LAK on r2SCAN geometries gives a Zn atom (bonded to 4 O; to 5 O without the defect; 2.57 Å from the defect) at an O vacancy (charge +2; the missing O was bonded to 2 Ga and 2 Zn; nearest metals Ga at 1.8 Å, Zn at 2.3 Å, Zn at 2.6 Å, Ga at 2.6 Å and Zn at 3.0 Å) in amorphous gallium zinc oxide with an atomic Ga:Zn ratio of 2:1 (remark: such values missed their lab check; a learned potential made the glass; includes a lasting rearrangement of the glass) a ⁶⁷Zn quadrupolar coupling constant C_Q of 23.5 MHz.

LAK on r2SCAN geometries predicts that a Zn atom (bonded to 4 O; 3.88 Å from the defect) at interstitial H (charge -1; as H on metal; nearest metals Zn at 1.7 Å, Ga at 1.8 Å, Zn at 2.7 Å, Ga at 2.9 Å and Zn at 3.0 Å) in InGaZnO₄ (amorphous) (remark: such values missed their lab check; a learned potential made the glass; usually not the lowest form at this charge) has a ⁶⁷Zn quadrupolar coupling constant C_Q of 42.0 MHz.

LAK on r2SCAN geometries predicts that a Zn atom (bonded to 4 O at 1.91 to 2.11 Å) in amorphous In-Ga-Zn oxide (In:Ga:Zn = 1:3:2) (defect-free, quenched sample 4) (remark: such values missed their lab check; a learned potential made the glass) has a ⁶⁷Zn quadrupolar coupling constant C_Q of 23.7 MHz.

DFT-r2SCAN predicts that a Zn atom (bonded to 4 O; 2.51 Å from the defect) at interstitial H (charge -1; as a hydroxyl; nearest metals Zn at 2.4 Å, Zn at 2.5 Å, Zn at 2.5 Å, Zn at 2.5 Å and Zn at 2.6 Å) in amorphous indium zinc oxide with an atomic In:Zn ratio of 1:5 (remark: such values missed their lab check; a learned potential made the glass; it may ionize in a larger cell; metals trap two of the electrons, and in HSE06 such forms are almost never as stable as charge +1) has a ⁶⁷Zn quadrupolar coupling constant C_Q of -22.4 MHz and a quadrupolar asymmetry of 0.77.

LAK on r2SCAN geometries predicts that a Zn atom (bonded to 4 O; 2.05 Å from the defect) at an O vacancy (charge +2; the missing O was bonded to 2 In, 1 Ga and 1 Zn; nearest metals Zn at 2.0 Å, Ga at 2.4 Å, In at 2.4 Å, In at 2.4 Å and Zn at 3.2 Å) in amorphous phase of In-Ga-Zn-O with 2:1:2 cation stoichiometry (remark: such values missed their lab check; a learned potential made the glass; includes a lasting rearrangement of the glass) has a ⁶⁷Zn quadrupolar coupling constant C_Q of 30.9 MHz.

HSE06 on r2SCAN geometries predicts that a Zn atom (bonded to 4 O; 2.42 Å from the defect) at an O vacancy holding two H (charge 0; as two H on metals; the missing O was bonded to 3 In; nearest metals In at 2.0 Å, In at 2.4 Å, In at 2.5 Å, In at 2.6 Å and In at 3.1 Å) in amorphous In-Ga-Zn oxide (In:Ga:Zn = 5:1:6) (remark: such values missed their lab check; a learned potential made the glass; includes a lasting rearrangement of the glass) has a ⁶⁷Zn quadrupolar coupling constant C_Q of 23.8 MHz.

r2SCAN with semicore states gives a Zn atom (bonded to 4 O at 1.95 to 2.00 Å) (the higher in coupling of 2 such) in amorphous indium zinc oxide with an atomic In:Zn ratio of 1:2 (quenched sample no. 1, free of defects) (remark: such values missed their lab check; a learned potential made the glass; the sign means little, as η is near 1) a ⁶⁷Zn quadrupolar coupling constant C_Q of 11.2 MHz.

LAK on r2SCAN geometries gives a Zn atom (bonded to 4 O; 3.70 Å from the defect) at an O vacancy holding two H (charge +2; as one H on metal and a hydroxyl; the missing O was bonded to 2 Ga and 1 Zn; nearest metals Ga at 1.7 Å, Ga at 2.1 Å, Zn at 2.2 Å, Zn at 3.3 Å and Zn at 3.5 Å) in amorphous gallium zinc oxide with an atomic Ga:Zn ratio of 1:1 (remark: such values missed their lab check; a learned potential made the glass) a ⁶⁷Zn quadrupolar coupling constant C_Q of 24.2 MHz.

DFT-r2SCAN gives a Zn atom (bonded to 4 O at 1.95 to 2.00 Å) in amorphous In-Ga-Zn oxide (In:Ga:Zn = 5:1:3) (defect-free, quenched sample 1) (remark: such values missed their lab check; a learned potential made the glass) a ⁶⁷Zn quadrupolar coupling constant C_Q of 16.4 MHz and a quadrupolar asymmetry of 0.38.

HSE06 on r2SCAN geometries gives a Zn atom (bonded to 4 O at 1.91 to 1.99 Å) in amorphous In-Ga-Zn oxide (In:Ga:Zn = 1:3:6) (defect-free, quenched sample 2) (remark: such values missed their lab check; a learned potential made the glass) a ⁶⁷Zn quadrupolar coupling constant C_Q of -14.5 MHz.

LAK on r2SCAN geometries predicts that a Zn atom (neighbours O at 1.91, 1.93 and 2.04 Å; H at 1.70 Å; nearest metal Zn at 2.97 Å; 1.7 Å from the defect) at an O vacancy holding two H (charge +2; as one H on metal and a hydroxyl; the missing O was bonded to 3 In and 1 Zn; nearest metals Zn at 1.9 Å, In at 2.2 Å, In at 2.2 Å, In at 2.7 Å and Zn at 3.3 Å) in amorphous indium zinc oxide with an atomic In:Zn ratio of 1:1 (remark: such values missed their lab check; a learned potential made the glass; the structure isn't a minimum in HSE06) has a ⁶⁷Zn quadrupolar coupling constant C_Q of 18.8 MHz and a quadrupolar asymmetry of 0.30.

DFT-r2SCAN gives a Zn atom (bonded to 4 O; 3.09 Å from the defect) at an O vacancy holding one H (charge -1; as H on metal; the missing O was bonded to 1 In and 3 Zn; nearest metals In at 1.4 Å, Zn at 1.8 Å, Zn at 2.1 Å, Zn at 2.7 Å and Zn at 3.3 Å) in amorphous In-Zn oxide (In:Zn = 1:3) (remark: such values missed their lab check; a learned potential made the glass; it may ionize in a larger cell; metals trap two of the electrons, and in HSE06 such forms are almost never as stable as charge +1) a ⁶⁷Zn quadrupolar coupling constant C_Q of -25.6 MHz and a quadrupolar asymmetry of 0.68.

LAK on r2SCAN geometries gives a Zn atom (bonded to 5 O at 1.94 to 2.18 Å) in amorphous phase of In-Ga-Zn-O with 2:2:1 cation stoichiometry (quenched sample no. 2, free of defects) (remark: such values missed their lab check; a learned potential made the glass) a ⁶⁷Zn quadrupolar coupling constant C_Q of 13.4 MHz.

DFT-r2SCAN gives a Zn atom (neighbours O at 1.95, 2.01 and 2.03 Å; H at 1.61 Å; nearest metal Ga at 2.91 Å; 1.61 Å from the defect) at an O vacancy holding two H (charge 0; as two H on metals; the missing O was bonded to 2 In, 1 Ga and 1 Zn; nearest metals Ga at 2.2 Å, Zn at 2.2 Å, In at 2.2 Å, In at 2.3 Å and In at 3.6 Å) in amorphous phase of In-Ga-Zn-O with 10:1:1 cation stoichiometry (remark: such values missed their lab check; a learned potential made the glass) a ⁶⁷Zn quadrupolar coupling constant C_Q of -16.5 MHz and a quadrupolar asymmetry of 0.83.

HSE06 on r2SCAN geometries gives a Zn atom (bonded to 3 O; to 5 O without the defect; 1.96 Å from the defect) at an O vacancy (charge 0; the missing O was bonded to 1 In, 1 Ga and 2 Zn; nearest metals Ga at 1.7 Å, Zn at 1.9 Å, Zn at 2.0 Å, In at 2.9 Å and Ga at 3.2 Å) in amorphous phase of In-Ga-Zn-O with 4:2:3 cation stoichiometry (remark: such values missed their lab check; a learned potential made the glass; the sign means little, as η is near 1) a ⁶⁷Zn quadrupolar coupling constant C_Q of 14.6 MHz.

DFT-r2SCAN predicts that a Zn atom (neighbours O at 1.97, 1.98 and 2.02 Å; H at 1.63 Å; nearest metal Zn at 2.63 Å; 1.63 Å from the defect) at an O vacancy holding two H (charge 0; as two H on metals; the missing O was bonded to 1 In and 3 Zn; nearest metals Zn at 1.9 Å, Zn at 2.1 Å, Zn at 2.3 Å, In at 2.6 Å and Zn at 3.1 Å) in amorphous In-Ga-Zn oxide (In:Ga:Zn = 1:1:4) (remark: such values missed their lab check; a learned potential made the glass) has a ⁶⁷Zn quadrupolar coupling constant C_Q of 20.2 MHz and a quadrupolar asymmetry of 0.11.

DFT-r2SCAN predicts that a Zn atom (bonded to 4 O; 3.52 Å from the defect) at an O vacancy holding two H (charge +2; as one H on metal and a hydroxyl; the missing O was bonded to 1 In, 1 Ga and 2 Zn; nearest metals In at 1.8 Å, Zn at 2.0 Å, Zn at 2.2 Å, Ga at 2.4 Å and Zn at 3.6 Å) in amorphous phase of In-Ga-Zn-O with 2:1:1 cation stoichiometry (remark: such values missed their lab check; a learned potential made the glass) has a ⁶⁷Zn quadrupolar coupling constant C_Q of 24.2 MHz and a quadrupolar asymmetry of 0.79.

LAK on r2SCAN geometries predicts that a Zn atom (bonded to 5 O; 3.74 Å from the defect) at interstitial H (charge -1; as H on metal; nearest metals In at 1.9 Å, In at 1.9 Å, Ga at 2.7 Å, Zn at 3.0 Å and Zn at 3.0 Å) in amorphous phase of In-Ga-Zn-O with 3:1:1 cation stoichiometry (remark: such values missed their lab check; a learned potential made the glass; usually not the lowest form at this charge; includes a lasting rearrangement of the glass) has a ⁶⁷Zn quadrupolar coupling constant C_Q of -21.1 MHz.